Calculated properties

Compound & Case & Functional & Remark & Result \\
\hline
amorphous phase of In-Ga-Zn-O with 2:3:1 cation stoichiometry & In atom (neighbours O at 2.05, 2.09, 2.17, 2.22 and 2.23 Å; nearest metal Ga at 3.08 Å; 4.29 Å from the defect) at an O vacancy (charge +1; the missing O was bonded to 2 Ga and 1 Zn; nearest metals Ga at 1.8 Å, Ga at 1.8 Å, Zn at 2.7 Å, Ga at 3.5 Å and Zn at 3.5 Å) & LAK on r²SCAN geometries & a learned potential made the glass; this form is never the stable one in HSE06 & s-projected atomic spin population (PAW sphere) -0.002 electrons; p component of the local spin magnetization in the PAW sphere -0.002 electrons; spin-up minus spin-down d occupation in the atom's PAW sphere 0.000 electrons \\
amorphous phase of In-Ga-Zn-O with 2:1:2 cation stoichiometry & In atom (neighbours O at 2.09, 2.18, 2.20, 2.20 and 2.22 Å; nearest metal Zn at 3.05 Å; 4.85 Å from the defect) at an O vacancy (charge +1; the missing O was bonded to 2 In and 2 Zn; nearest metals Zn at 1.8 Å, Zn at 1.9 Å, In at 2.2 Å, In at 2.6 Å and Ga at 3.3 Å) & r2SCAN & a learned potential made the glass; it may ionize in a larger cell; this form is never the stable one in HSE06 & s-projected atomic spin population (PAW sphere) 0.003 electrons; p component of the local spin magnetization in the PAW sphere 0.000 electrons; spin-up minus spin-down d occupation in the atom's PAW sphere 0.000 electrons \\
amorphous phase of In-Ga-Zn-O with 1:2:1 cation stoichiometry & In atom (neighbours O at 2.06, 2.09, 2.10, 2.13, 2.30 and 2.62 Å; nearest metal Ga at 2.95 Å; 4.78 Å from the defect) at an O vacancy (charge +1; the missing O was bonded to 1 In, 2 Ga and 1 Zn; nearest metals Ga at 1.8 Å, In at 1.9 Å, Ga at 2.1 Å, Zn at 2.5 Å and Zn at 3.5 Å) & r2SCAN & a learned potential made the glass; this form is never the stable one in HSE06 & s-projected atomic spin population (PAW sphere) 0.001 electrons; p component of the local spin magnetization in the PAW sphere 0.001 electrons; spin-up minus spin-down d occupation in the atom's PAW sphere 0.000 electrons \\
amorphous phase of In-Ga-Zn-O with 1:1:2 cation stoichiometry & O atom (neighbours Ga at 1.88 Å (which has 4 O), In at 2.05 Å (5 O), In at 2.18 Å (4 O); 2.8 Å from the defect) at an O vacancy (charge +1; the missing O was bonded to 3 In and 1 Zn; nearest metals Zn at 1.9 Å, In at 2.1 Å, In at 2.4 Å, In at 2.7 Å and Zn at 3.6 Å) & LAK on r²SCAN geometries & a learned potential made the glass; it may ionize in a larger cell; this form is never the stable one in HSE06 & s-projected atomic spin population (PAW sphere) 0.013 electrons; p component of the local spin magnetization in the PAW sphere 0.053 electrons \\
non-crystalline In-Ga oxide of metal composition In:Ga = 3:1 & In atom (neighbours O at 2.08, 2.09, 2.17, 2.17, 2.25 and 2.33 Å; nearest metal Ga at 3.38 Å; 4.96 Å from the defect) at an O vacancy (charge +1; the missing O was bonded to 2 In and 1 Ga; nearest metals Ga at 1.8 Å, In at 2.1 Å, In at 2.7 Å, In at 2.9 Å and In at 3.7 Å) & LAK on r²SCAN geometries & a learned potential made the glass; this form is never the stable one in HSE06 & s-projected atomic spin population (PAW sphere) 0.002 electrons; p component of the local spin magnetization in the PAW sphere 0.002 electrons; spin-up minus spin-down d occupation in the atom's PAW sphere 0.001 electrons \\
amorphous In-Zn oxide (In:Zn = 1:2) & In atom (neighbours O at 2.05, 2.12, 2.17 and 2.20 Å; nearest metal Zn at 2.93 Å; 2.05 Å from the defect) at an O vacancy (charge +1; the missing O was bonded to 1 In and 2 Zn; nearest metals Zn at 1.9 Å, Zn at 1.9 Å, In at 2.1 Å, Zn at 3.3 Å and Zn at 3.4 Å) & r2SCAN & a learned potential made the glass; this form is never the stable one in HSE06 & s-projected atomic spin population (PAW sphere) 0.022 electrons; p component of the local spin magnetization in the PAW sphere 0.022 electrons; spin-up minus spin-down d occupation in the atom's PAW sphere 0.012 electrons \\
amorphous phase of In-Ga-Zn-O with 5:1:6 cation stoichiometry & O atom (neighbours Zn at 1.95 Å (which has 4 O), In at 2.10 Å (4 O), In at 2.14 Å (5 O); 2.85 Å from the defect) at an O vacancy (charge +1; the missing O was bonded to 3 In and 1 Zn; nearest metals Zn at 1.8 Å, In at 2.3 Å, In at 2.5 Å, In at 2.8 Å and In at 2.9 Å) & r2SCAN & a learned potential made the glass; it may ionize in a larger cell; this form is never the stable one in HSE06 & s-projected atomic spin population (PAW sphere) 0.007 electrons; p component of the local spin magnetization in the PAW sphere 0.058 electrons \\
amorphous phase of In-Ga-Zn-O with 1:1:4 cation stoichiometry & H atom (neighbours Zn at 1.80 Å (which has 3 O), Zn at 1.83 Å (3 O), Zn at 1.99 Å (3 O); nearest O at 2.68 and 2.71 Å; H at 2.27 Å) at an O vacancy holding two H (charge +1; as two H on metals; the missing O was bonded to 1 In and 3 Zn; nearest metals Zn at 1.8 Å, Zn at 1.9 Å, Zn at 2.1 Å, In at 2.6 Å and Ga at 3.2 Å) & r2SCAN & a learned potential made the glass; this form is never the stable one in HSE06 & s-projected atomic spin population (PAW sphere) 0.070 electrons \\
non-crystalline In-Zn oxide of metal composition In:Zn = 1:3 & O atom (neighbours Zn at 1.97 Å (which has 4 O), Zn at 1.99 Å (4 O), Zn at 2.00 Å (4 O), Zn at 2.06 Å (4 O); 2.39 Å from the defect) at interstitial H (charge 0; as H on metal; nearest metals Zn at 1.7 Å, Zn at 2.0 Å, Zn at 2.0 Å, Zn at 2.7 Å and Zn at 3.1 Å) & r2SCAN & a learned potential made the glass; the structure isn't a minimum in HSE06; this form is never the stable one in HSE06 & s-projected atomic spin population (PAW sphere) 0.005 electrons; p component of the local spin magnetization in the PAW sphere 0.075 electrons \\
amorphous InGaZnO$_{4}$ generated with a cooling rate of 270 K/ps & O atom (neighbours Ga at 1.86 Å (which has 4 O), In at 2.13 Å (4 O), In at 2.14 Å (5 O); 2.62 Å from the defect) at an O vacancy (charge +1; the missing O was bonded to 2 In, 1 Ga and 1 Zn; nearest metals Ga at 1.9 Å, Zn at 2.0 Å, In at 2.2 Å, In at 2.3 Å and In at 3.7 Å) & HSE06 on r²SCAN geometries & a learned potential made the glass; it may ionize in a larger cell; this form is never the stable one in HSE06 & s-projected atomic spin population (PAW sphere) 0.016 electrons; p component of the local spin magnetization in the PAW sphere 0.022 electrons \\
amorphous phase of In-Ga-Zn-O with 1:4:1 cation stoichiometry & In atom (neighbours O at 2.01, 2.08, 2.10, 2.10 and 2.24 Å; nearest metal Ga at 3.00 Å; 3.69 Å from the defect) at an O vacancy (charge +1; the missing O was bonded to 2 Ga; nearest metals Ga at 1.9 Å, Ga at 2.4 Å, Zn at 2.7 Å, Ga at 2.9 Å and Zn at 3.0 Å) & HSE06 on r²SCAN geometries & a learned potential made the glass; this form is never the stable one in HSE06 & s-projected atomic spin population (PAW sphere) 0.002 electrons; p component of the local spin magnetization in the PAW sphere 0.000 electrons; spin-up minus spin-down d occupation in the atom's PAW sphere 0.000 electrons \\
non-crystalline Ga-Zn oxide of metal composition Ga:Zn = 1:1 & Ga atom (neighbours O at 1.81, 1.87 and 1.92 Å; nearest metal Zn at 2.79 Å; 2.84 Å from the defect) with the most spin in its sphere at an O vacancy holding one H (charge 0; as H on metal; the missing O was bonded to 2 Ga and 1 Zn; nearest metals Zn at 1.8 Å, Ga at 1.9 Å, Zn at 2.5 Å, Ga at 2.8 Å and Ga at 3.3 Å) & HSE06 on r²SCAN geometries & a learned potential made the glass; this form is never the stable one in HSE06 & s-projected atomic spin population (PAW sphere) 0.144 electrons; p component of the local spin magnetization in the PAW sphere 0.125 electrons; spin-up minus spin-down d occupation in the atom's PAW sphere 0.006 electrons \\
non-crystalline In-Ga oxide of metal composition In:Ga = 1:5 & Ga atom (neighbours O at 1.81, 1.86, 1.87 and 1.89 Å; nearest metal In at 2.92 Å; 3.98 Å from the defect) at an O vacancy (charge +1; the missing O was bonded to 1 In and 2 Ga; nearest metals Ga at 1.9 Å, In at 2.2 Å, Ga at 2.4 Å, Ga at 3.4 Å and Ga at 3.7 Å) & r2SCAN & a learned potential made the glass; this form is never the stable one in HSE06 & s-projected atomic spin population (PAW sphere) 0.004 electrons; p component of the local spin magnetization in the PAW sphere 0.002 electrons; spin-up minus spin-down d occupation in the atom's PAW sphere 0.001 electrons \\
non-crystalline In-Zn oxide of metal composition In:Zn = 1:5 & Zn atom (neighbours O at 1.90, 2.04 and 2.20 Å; nearest metal Zn at 2.71 Å; 1.8 Å from the defect) with the most spin in its sphere at an O vacancy (charge +1; the missing O was bonded to 4 Zn; nearest metals Zn at 1.8 Å, Zn at 2.1 Å, Zn at 2.3 Å, Zn at 2.6 Å and Zn at 3.6 Å) & HSE06 on r²SCAN geometries & a learned potential made the glass; it may ionize in a larger cell; this form is never the stable one in HSE06 & s-projected atomic spin population (PAW sphere) 0.064 electrons; p component of the local spin magnetization in the PAW sphere 0.047 electrons; spin-up minus spin-down d occupation in the atom's PAW sphere 0.000 electrons \\
non-crystalline Ga-Zn oxide of metal composition Ga:Zn = 1:2 & Ga atom (neighbours O at 1.83, 1.83, 1.85 and 1.89 Å; nearest metal Zn at 2.84 Å; 3.99 Å from the defect) at an O vacancy (charge +1; the missing O was bonded to 4 Zn; nearest metals Zn at 1.8 Å, Zn at 2.4 Å, Zn at 2.5 Å, Zn at 2.5 Å and Ga at 3.2 Å) & r2SCAN & a learned potential made the glass; this form is never the stable one in HSE06 & s-projected atomic spin population (PAW sphere) 0.002 electrons; p component of the local spin magnetization in the PAW sphere 0.001 electrons; spin-up minus spin-down d occupation in the atom's PAW sphere 0.000 electrons \\
amorphous In-Zn oxide (In:Zn = 1:1) & In atom (neighbours O at 2.04, 2.07, 2.30 and 2.43 Å; nearest metal Zn at 2.80 Å; 1.98 Å from the defect) with the most spin in its sphere at an O vacancy (charge +1; the missing O was bonded to 1 In and 2 Zn; nearest metals Zn at 1.8 Å, In at 2.0 Å, Zn at 2.3 Å, Zn at 3.4 Å and Zn at 3.5 Å) & HSE06 on r²SCAN geometries & a learned potential made the glass; this form is never the stable one in HSE06 & s-projected atomic spin population (PAW sphere) 0.125 electrons; p component of the local spin magnetization in the PAW sphere 0.091 electrons; spin-up minus spin-down d occupation in the atom's PAW sphere 0.004 electrons \\
non-crystalline Ga-Zn oxide of metal composition Ga:Zn = 1:5 & Zn atom (neighbours O at 1.88, 1.95, 1.97 and 2.08 Å; nearest metal Zn at 2.70 Å; 4.21 Å from the defect) at interstitial H (charge 0; as H on metal; nearest metals Zn at 1.8 Å, Zn at 1.8 Å, Zn at 2.6 Å, Zn at 2.7 Å and Zn at 3.1 Å) & LAK on r²SCAN geometries & a learned potential made the glass; the structure isn't a minimum in HSE06; this form is never the stable one in HSE06 & s-projected atomic spin population (PAW sphere) -0.002 electrons; p component of the local spin magnetization in the PAW sphere 0.000 electrons; spin-up minus spin-down d occupation in the atom's PAW sphere 0.009 electrons \\
non-crystalline Ga-Zn oxide of metal composition Ga:Zn = 5:1 & Ga atom (neighbours O at 1.85, 1.86, 1.91 and 1.96 Å; nearest metal Ga at 2.78 Å; 1.59 Å from the defect) at an O vacancy (charge +1; the missing O was bonded to 2 Ga and 1 Zn; nearest metals Ga at 1.6 Å, Ga at 1.7 Å, Zn at 2.2 Å, Ga at 2.9 Å and Ga at 3.2 Å) & LAK on r²SCAN geometries & a learned potential made the glass; this form is never the stable one in HSE06 & s-projected atomic spin population (PAW sphere) 0.043 electrons; p component of the local spin magnetization in the PAW sphere 0.045 electrons; spin-up minus spin-down d occupation in the atom's PAW sphere 0.012 electrons \\
amorphous phase of In-Ga-Zn-O with 1:3:6 cation stoichiometry & Zn atom (neighbours O at 1.87 and 1.90 Å; nearest metal Zn at 2.90 Å; 1.74 Å from the defect) with the most spin in its sphere at an O vacancy (charge +1; the missing O was bonded to 1 Ga and 3 Zn; nearest metals Zn at 1.7 Å, Zn at 2.0 Å, Zn at 2.6 Å, Ga at 2.7 Å and Ga at 3.4 Å) & HSE06 on r²SCAN geometries & a learned potential made the glass; this form is never the stable one in HSE06 & s-projected atomic spin population (PAW sphere) 0.114 electrons; p component of the local spin magnetization in the PAW sphere 0.072 electrons; spin-up minus spin-down d occupation in the atom's PAW sphere 0.001 electrons \\
non-crystalline In-Ga oxide of metal composition In:Ga = 1:2 & O atom (neighbours Ga at 1.86 Å (which has 4 O), Ga at 1.88 Å (5 O), In at 2.14 Å (5 O); 2.71 Å from the defect) at an O vacancy (charge +1; the missing O was bonded to 2 In and 1 Ga; nearest metals Ga at 1.7 Å, In at 2.0 Å, In at 2.3 Å, Ga at 3.4 Å and Ga at 3.4 Å) & LAK on r²SCAN geometries & a learned potential made the glass; this form is never the stable one in HSE06 & s-projected atomic spin population (PAW sphere) 0.006 electrons; p component of the local spin magnetization in the PAW sphere 0.041 electrons \\
amorphous In-Zn oxide (In:Zn = 5:1) & Zn atom (neighbours O at 1.90, 2.00, 2.07 and 2.07 Å; nearest metal In at 2.87 Å; 2.81 Å from the defect) at interstitial H (charge 0; as H on metal; nearest metals Zn at 1.9 Å, Zn at 2.8 Å, Zn at 3.0 Å, In at 3.0 Å and In at 3.1 Å) & HSE06 on r²SCAN geometries & a learned potential made the glass; this form is never the stable one in HSE06 & s-projected atomic spin population (PAW sphere) -0.002 electrons; p component of the local spin magnetization in the PAW sphere -0.002 electrons; spin-up minus spin-down d occupation in the atom's PAW sphere 0.000 electrons \\
amorphous In-Ga-Zn oxide (In:Ga:Zn = 1:3:2) & O atom (neighbours Zn at 1.99 Å (which has 5 O), Zn at 2.00 Å (4 O), Zn at 2.05 Å (4 O), In at 2.19 Å (5 O); 3.87 Å from the defect) at an O vacancy holding one H (charge 0; as H on metal; the missing O was bonded to 1 In and 3 Ga; nearest metals Ga at 1.7 Å, In at 2.2 Å, Ga at 2.3 Å, Ga at 2.4 Å and Ga at 3.0 Å) & HSE06 on r²SCAN geometries & a learned potential made the glass; this form is never the stable one in HSE06 & s-projected atomic spin population (PAW sphere) 0.003 electrons; p component of the local spin magnetization in the PAW sphere 0.036 electrons \\
amorphous In-Ga-Zn oxide (In:Ga:Zn = 3:1:1) & H atom (neighbours Zn at 1.73 Å (which has 3 O), In at 1.90 Å (5 O); nearest O at 2.74 and 2.83 Å) at an O vacancy holding one H (charge 0; as H on metal; the missing O was bonded to 3 In; nearest metals In at 1.9 Å, In at 2.1 Å, In at 2.5 Å, Zn at 2.6 Å and In at 3.6 Å) & r2SCAN & a learned potential made the glass; this form is never the stable one in HSE06 & s-projected atomic spin population (PAW sphere) 0.031 electrons \\
non-crystalline In-Ga oxide of metal composition In:Ga = 2:1 & In atom (neighbours O at 2.16, 2.16, 2.20, 2.23, 2.27 and 2.27 Å; nearest metal In at 3.12 Å; 5.22 Å from the defect) at an O vacancy (charge +1; the missing O was bonded to 4 In; nearest metals In at 2.1 Å, In at 2.1 Å, In at 2.4 Å, In at 2.4 Å and Ga at 3.8 Å) & r2SCAN & a learned potential made the glass; it may ionize in a larger cell & s-projected atomic spin population (PAW sphere) 0.002 electrons; p component of the local spin magnetization in the PAW sphere 0.001 electrons; spin-up minus spin-down d occupation in the atom's PAW sphere 0.000 electrons \\